| crystal | space group | system | method | remark | result |
|---|---|---|---|---|---|
| Mo((CH3)3CN)2(N(CH3)2)2(NH2) adsorbed on Mo/N-terminated β-Mo2N(001) | - | - | RPBE//rev-vdW-DF2 | the same calculation in rev-vdW-DF2 missed its lab check | reaction energy to form it from solid molybdenum and gaseous CH4, NH3 and H2 12.66 eV |
| Mg3Au | P-3c1 | r2SCAN structure | HSE06 + Boltzmann transport with a constant mean free path | the same calculation in r2SCAN missed its lab check | nH(295 K) from the magnitude of the mean Hall coefficient 4.45 ×10²² cm⁻³; Hall mobility per nm of mean free path at 295 K 0.878 cm² V⁻¹ s⁻¹ |
| Ni vacancy on Al/Ni-terminated D513 Ni2Al3(11-20) | - | unreconstructed surface | RPBE | the same calculation in r2SCAN missed its lab check on pure metals' adatoms; a lower path may exist; this ideal face wouldn't be stable in equilibrium | migration energy barrier in the [001] direction 1.75 eV; activation energy Q for [001] diffusion, formation plus migration, at exact stoichiometry and 300 °C 2.03 eV |
| zinc blende GeSi | F-43m, No. 216 | manganese substituting for germanium (MnGe), ordered structure, neutral charge state, 3 unpaired electrons | PBEsol (partly with r2SCAN force constants) + T-matrix | not checked against measurements; leaves out scattering by the defect's spin or reorientation; rough, as its electronic state depends on the k-points; the real, disordered material conducts heat much less well | resonance frequency for phonon scattering 1.3 THz |
| amorphous oxide with a metal composition of In:Ga:Zn = 2:1:2 | - | In atom (bonded to 5 O; 3.79 Å from the defect) at interstitial H (charge +1; as a hydroxyl; nearest metals In at 2.5 Å, Ga at 2.7 Å, In at 2.7 Å, In at 2.9 Å and Ga at 2.9 Å) | r2SCAN meta-GGA | such values missed their lab check, which had only other elements; a learned potential made the glass | indium-115 quadrupolar coupling C_Q -157 MHz; EFG asymmetry parameter η 0.68 |
| gas-phase dissociation Ni(MeCp)H → NiH + MeCp | - | - | PBE0-D3(BJ)//ωB97X-D3(BJ) | not checked against measurements | D_0 2.74 eV |
| amorphous InGaZnO4 of low density (4.75 g/cm³) | - | O atom (neighbours Ga at 2.00 Å (which has 4 O), In at 2.05 Å (4 O), In at 2.09 Å (6 O); 2.55 Å from the defect) at interstitial H (charge -1; as H on metal; nearest metals Ga at 1.7 Å, Zn at 1.8 Å, Ga at 3.1 Å, In at 3.4 Å and In at 3.5 Å) | HSE06 ΔSCF on r2SCAN geometries | not checked against measurements; a learned potential made the glass; usually not the lowest form at this charge; without the cell's charged background, about 0.2 eV higher per unit of positive charge | oxygen 1s core-level binding energy minus its mean value in the film without defects -0.36 eV |
| α-quartz SiO2 | P3221, No. 154 | scandium substituting for silicon (ScSi) | r2SCAN with HSE06 band edges + a polaron self-interaction correction | such peaks were too low in GaN; this method missed its lab check on levels | emission peak energy for radiative electron capture in charge state 0 3.86 eV |